compound	space group	case	theory	remark	result
tetragonal Hg5 S4 Te1	I$\bar{4}$m2	(100)-plane biaxial strain: +2%	LDA	-	E$_{strained}$ − E$_{unstrained}$ 5.486 meV atom⁻¹; mean in-plane stress σ$_∥$ (positive = tensile) 1.698 GPa
Mo1 S2	-	freestanding sheet, uniaxial strain ε$_{xx}$ = +1%, x ∥ shortest lattice vector	PET-OMAD-S (machine-learned potential)	-	E$_{strained}$ − E$_{unstrained}$ 0.969 meV atom⁻¹; uniaxial membrane stress (negative in compression) 1.116 N/m
tetragonal Al1 Ga1 N2	P4/mmm	-1% strain applied along the [001] axis	LDA	-	E$_{strained}$ − E$_{unstrained}$ 0.895 meV atom⁻¹; stress along the uniaxial loading direction (positive for tension) -3.334 GPa
rhombohedral Al1 La2 O6 Sc1	R$\bar{3}$	+2% biaxial strain in (0001), no Poisson relaxation	PET-OMat-S (machine-learned potential)	-	E$_{strained}$ − E$_{unstrained}$ 12.14 meV atom⁻¹; mean in-plane stress σ$_∥$ (positive = tensile) 7.517 GPa
Cu2GaInSe4	I-4	+2.4% biaxial strain in the (001) plane	GGA-PBE	doubtful: it includes the strain energy of another functional's geometry	E$_{strained}$ − E$_{unstrained}$ -5.185 meV atom⁻¹
Se1 Zn1	-	+2.4% strain applied along the [110] axis	Stillinger-Weber (force field)	-	E$_{strained}$ − E$_{unstrained}$ 3.240 meV atom⁻¹; stress along the uniaxial loading direction (positive for tension) 2.000 GPa
CuPt-ordered InAlP$_2$	-	-3.6% biaxial strain in (0001), no Poisson relaxation	GFN1-xTB (tight binding)	-	E$_{strained}$ − E$_{unstrained}$ 34.21 meV atom⁻¹; mean in-plane stress σ$_∥$ (positive = tensile) -6.962 GPa
Pd2TeSe3	Pc	-4.5% biaxial strain in the (001) plane	rev-vdW-DF2	doubtful	E$_{strained}$ − E$_{unstrained}$ 14.17 meV atom⁻¹; mean in-plane stress σ$_∥$ (positive = tensile) -1.822 GPa
tetragonal Pd2 Si2 Th1	I4/mmm	(001)-plane biaxial strain: +2.4%	SevenNet-l3i5 (machine-learned potential)	-	E$_{strained}$ − E$_{unstrained}$ 9.279 meV atom⁻¹; mean in-plane stress σ$_∥$ (positive = tensile) 3.260 GPa
ZrS	P4/nmm	-1.5% biaxial strain in the (001) plane	SevenNet-l3i5 (machine-learned potential)	-	E$_{strained}$ − E$_{unstrained}$ 6.743 meV atom⁻¹; mean in-plane stress σ$_∥$ (positive = tensile) -4.217 GPa
MgHg2Te3	I-4m2	-2.4% uniaxial strain along [110], other dimensions held	GGA-PBEsol	-	E$_{strained}$ − E$_{unstrained}$ 3.226 meV atom⁻¹; stress along the uniaxial loading direction (positive for tension) -1.262 GPa
trigonal Ga3 In1 S2 Se2	P3m1	-2.25% biaxial strain in (0001), no Poisson relaxation	PBE+D4	-	E$_{strained}$ − E$_{unstrained}$ 9.593 meV atom⁻¹; mean in-plane stress σ$_∥$ (positive = tensile) -2.967 GPa
tetragonal Al1 Ga2 Sb3	I$\bar{4}$m2	(001)-plane biaxial strain: -3%	GGA-PBEsol	-	E$_{strained}$ − E$_{unstrained}$ 14.68 meV atom⁻¹; mean in-plane stress σ$_∥$ (positive = tensile) -2.778 GPa
SnSi3O8	Immm	-3% biaxial strain in the (010) plane	MACE-MPA-0 (machine-learned potential)	-	E$_{strained}$ − E$_{unstrained}$ 34.74 meV atom⁻¹; mean in-plane stress σ$_∥$ (positive = tensile) -21.30 GPa
wurtzite CdSe	P6$_3$mc	+1% strain applied along the [0001] axis	GGA-PBE	-	E$_{strained}$ − E$_{unstrained}$ 0.541 meV atom⁻¹; stress along the uniaxial loading direction (positive for tension) 0.575 GPa
monoclinic Ge5 Si4 Sn1	Cm	+3% strain applied along the [001] axis	GFN1-xTB (tight binding)	-	E$_{strained}$ − E$_{unstrained}$ 7.170 meV atom⁻¹; stress along the uniaxial loading direction (positive for tension) 3.217 GPa
α-Li$_3$N	-	(0001)-plane biaxial strain: -1%	GGA-PBEsol	-	E$_{strained}$ − E$_{unstrained}$ 1.145 meV atom⁻¹; mean in-plane stress σ$_∥$ (positive = tensile) -1.658 GPa
orthorhombic Ge3 O8 Sn1	Immm	ε = +2.4% along [010], all other strain components zero	PET-OMAD-S (machine-learned potential)	-	E$_{strained}$ − E$_{unstrained}$ 7.297 meV atom⁻¹; stress along the uniaxial loading direction (positive for tension) 9.296 GPa
tetragonal Cu1 O2 Sn1	P4mm	+1.5% strain applied along the [100] axis	LDA	doubtful	E$_{strained}$ − E$_{unstrained}$ 1.496 meV atom⁻¹
PbZrO3	Amm2	+3% biaxial strain in the (100) plane	RPBE	-	E$_{strained}$ − E$_{unstrained}$ 10.24 meV atom⁻¹; mean in-plane stress σ$_∥$ (positive = tensile) 3.409 GPa
rhombohedral Al1 Bi2 Fe1 O6	R3	+2.25% strain applied along the [0001] axis	MACE-MPA-0 (machine-learned potential)	not the ground state	E$_{strained}$ − E$_{unstrained}$ 2.973 meV atom⁻¹; stress along the uniaxial loading direction (positive for tension) 3.350 GPa
δ-MoN	P63mc	+6.75% shear strain between [0001] and [1-100]	PET-OMAD-S (machine-learned potential)	-	E$_{strained}$ − E$_{unstrained}$ 36.47 meV atom⁻¹; shear stress 18.25 GPa
rhombohedral B12 C2 Ga1	R$\bar{3}$m	+1.2% strain applied along the [0001] axis	GGA-PBEsol	-	E$_{strained}$ − E$_{unstrained}$ 1.431 meV atom⁻¹; stress along the uniaxial loading direction (positive for tension) 5.295 GPa
wurtzite InP	-	(0001)-plane biaxial strain: +1%	GGA-PBEsol	-	E$_{strained}$ − E$_{unstrained}$ 1.869 meV atom⁻¹; mean in-plane stress σ$_∥$ (positive = tensile) 1.388 GPa
monoclinic Li2 Nb1 O6 Ta1	C2	(100)-plane biaxial strain: +1%	GGA-PBEsol	-	E$_{strained}$ − E$_{unstrained}$ 0.639 meV atom⁻¹; mean in-plane stress σ$_∥$ (positive = tensile) 1.325 GPa
orthorhombic Co1 Cu3	Cmmm	+3% biaxial strain in (001), no Poisson relaxation	PET-OMat-S (machine-learned potential)	-	E$_{strained}$ − E$_{unstrained}$ 20.90 meV atom⁻¹; mean in-plane stress σ$_∥$ (positive = tensile) 8.936 GPa
orthorhombic Ge7 Si1	Cmm2	(001)-plane biaxial strain: +1%	GGA-PBE	-	E$_{strained}$ − E$_{unstrained}$ 2.089 meV atom⁻¹; mean in-plane stress σ$_∥$ (positive = tensile) 1.361 GPa
HfTiVN3	I4mm	+2.4% biaxial strain in the (001) plane, other dimensions held	MACE-MPA-0 (machine-learned potential)	-	E$_{strained}$ − E$_{unstrained}$ 21.80 meV atom⁻¹; mean in-plane stress σ$_∥$ (positive = tensile) 13.14 GPa
orthorhombic Be1 O2 Zn1	Pmn2$_1$	(001)-plane biaxial strain: -3%	GGA-PBE	doubtful	E$_{strained}$ − E$_{unstrained}$ 18.51 meV atom⁻¹
Fe3Ni2	C2/m	-2.25% uniaxial strain along [001], other dimensions held	MEAM (force field)	-	E$_{strained}$ − E$_{unstrained}$ 6.149 meV atom⁻¹; stress along the uniaxial loading direction (positive for tension) -7.787 GPa
rhombohedral As2 Ga5 P3	R3m	(0001)-plane biaxial strain: -0.75%	GFN1-xTB (tight binding)	-	E$_{strained}$ − E$_{unstrained}$ 1.144 meV atom⁻¹; mean in-plane stress σ$_∥$ (positive = tensile) -1.079 GPa
orthorhombic Hf1 O6 Pb2 Ti1	Pmm2	(100)-plane biaxial strain: +1%	SevenNet-0+D3(BJ) (machine-learned potential)	-	E$_{strained}$ − E$_{unstrained}$ 1.748 meV atom⁻¹; mean in-plane stress σ$_∥$ (positive = tensile) 1.988 GPa